Within optB88-vdW, cubic ordered RuGa0.5Al0.5 (space group Fm-3m) is found to have a volume of 13.7 Å³ per atom.
Ba3Zn (space group P4/mmm) was studied in PET-MAD-S 1.6 (machine-learned potential), where its volume equals 47.7 Å³ per atom.
Within LDA, tetragonal calcium ruthenium nickel silicide (CaRuNiSi2) (space group I-4m2) is found to have a volume of 15.3 Å³ per atom.
Nb3CN2 (space group I4/mmm) was studied in LAK, where its density of states within about 0.2 eV of the Fermi level equals 0.459 states/eV per atom.
CdHfZn (space group I4mm) was studied in r²SCAN+rVV10, where its density of states within about 0.2 eV of the Fermi level equals 0.504 states/eV per atom, its mean Fermi velocity equals 5.707 10⁵ m/s, its Drude plasma energy (mean over directions) equals 5.138 eV, its Drude plasma energy (in the basal plane) equals 5.717 eV, its Drude plasma energy (along c) equals 3.720 eV and its resistivity times mean free path, ρλ (mean over directions) equals 11.87 10⁻¹⁶ Ω m².
Within r2SCAN, SiO2 (space group I-4) is found to have a lattice constant a of 8.739 Å, a lattice constant c of 5.005 Å and a density of 2.088 g/cm³. As measured, SiO2 (amorphous, fused quartz fiber) has a density of 2.2 g/cm³.
cubic hafnium sulfide (HfS2) (space group Fd-3m) was studied in M06-HF, where its theoretical band gap equals 5.84 eV. In the lab, HfS2 (P-3m1) shows a band gap of 2.0 eV (indirect).
TiNbAl (space group P63/mmc) was studied in HSE06, where its elastic constant C33 equals 297.9 GPa, its elastic constant C44 equals 75.42 GPa, its Poisson's ratio (Hill average) equals 0.255, its longitudinal speed of sound in a polycrystal equals 6.930 km/s, its transverse speed of sound in a polycrystal equals 3.973 km/s and its elastic Debye temperature equals 515.8 K.
Within GLLB-SC, trigonal Hf2CN4 (space group P-3m1) is found to have a mean electron effective mass of 0.94 electron masses.
rhombohedral calcium mercury zinc telluride (Ca2HgZnTe4) (space group R3m) was studied in r²SCAN+D4, where its mean electron effective mass equals 0.12 electron masses.
Within SevenNet-0+D3(BJ) (machine-learned potential), Hf2ZrS4Se2 (space group Cm) is found to have a lowest optical phonon at the zone centre (negative if imaginary) of 58.58 cm⁻¹.
rhombohedral Cs2TeN2 (space group R-3m) was studied in MACE-MPA-0 (machine-learned potential), where its formation energy equals -0.67 eV per atom.
Within PBEsol, cubic magnesium tantalum oxide (Mg2Ta2O7) (space group Fd-3m) is found to have a lowest optical phonon at the zone centre (negative if imaginary) of -123.0 cm⁻¹, a mean electronic relative permittivity of 5.052, a long-wavelength refractive index (mean over directions) of 2.248 and a birefringence (extraordinary less ordinary index) of 0.000.
tetragonal Zr3Zn2In intermetallic (space group P4/mmm) was studied in r2SCAN, where its lowest optical phonon at the zone centre (negative if imaginary) equals 75.09 cm⁻¹.
AgCu2SbTe4 (space group I-42m) was studied in PET-OMat-S (machine-learned potential) (remark: without LO-TO splitting), where its highest zone-center phonon frequency equals 167 cm⁻¹.
Within rVV10, triclinic lithium sulfide (LiS8) (space group P-1) (P = 3 GPa) (remark: without LO-TO splitting) is found to have a highest zone-center phonon frequency of 677 cm⁻¹.
B2 RhAl (space group Pm-3m) (-1% equibiaxial strain in (110)) was studied in rev-vdW-DF2, where its density of states within about 0.2 eV of the Fermi level equals 0.305 states/eV per atom, its mean Fermi velocity equals 5.239 10⁵ m/s, its energy relative to the unstrained cell equals 3.172 meV/atom and its mean in-plane stress, positive in tension equals -3.888 GPa.
Within PET-OMat-S (machine-learned potential), monoclinic Be2Si2P3Bi (space group C2) is found to have a shear modulus (Hill average) of 54.73 GPa, a Young's modulus (Hill average) of 132.3 GPa, a Poisson's ratio (Hill average) of 0.208, a longitudinal speed of sound in a polycrystal of 6.026 km/s, a transverse speed of sound in a polycrystal of 3.658 km/s and an elastic Debye temperature of 450.3 K.
trigonal titanium sulfide (Ti2S) (space group P-3m1) (fixed Zr2S cell) was studied in r2SCAN (remark: doubtful), where its resistivity from phonons at 300 K (in the basal plane) equals 118.0 μΩ cm, its resistivity from phonons at 300 K (along c) equals 56.37 μΩ cm, its electron-phonon coupling constant λ equals 0.251 and its electrons' mean free path at 300 K equals 3.797 nm. Measurements on unstrained Ti2S (Pnnm) find a resistivity of 300 μΩ cm (293 K).
RuO2 (space group P42/mnm) (-1.5% biaxial strain in the (110) plane) was studied in r2SCAN, where its lattice constant a equals 4.464 Å, its lattice constant c equals 3.060 Å, its density equals 7.249 g/cm³, its mean distance to the nearest neighbour equals 1.922 Å, its shortest distance from O to its first shell of neighbours equals 1.903 Å and its longest distance from O to its first shell of neighbours equals 1.977 Å. Experiment gives unstrained RuO2 (rutile, P42/mnm) a density of 6.97 g/cm³. Experiment gives unstrained RuO2 (tetragonal, P42/mnm) a = 4.51, c = 3.11 Å.
GePb2Te3 (space group P-3m1) was studied in PET-OMAD-S (machine-learned potential) (remark: without LO-TO splitting), where its highest zone-center phonon frequency equals 138 cm⁻¹.
Within AM05, CsIrTe2 (space group R-3m) (+0.75% uniaxial strain along [0001]) is found to have a theoretical smallest direct gap of 0.950 eV.
rhombohedral lead scandium tin oxide (PbSc2SnO6) (space group R3) was studied in r2SCAN, where its elastic constant C13 equals 94.94 GPa, its elastic constant C33 equals 205.4 GPa, its elastic constant C44 equals 57.43 GPa, its Poisson's ratio (Hill average) equals 0.318, its longitudinal speed of sound in a polycrystal equals 6.002 km/s and its transverse speed of sound in a polycrystal equals 3.104 km/s.
trigonal Zr3SSe5 (space group P3m1) (-1% equibiaxial strain in (0001)) was studied in DSH, where its theoretical band gap equals 0.98 eV.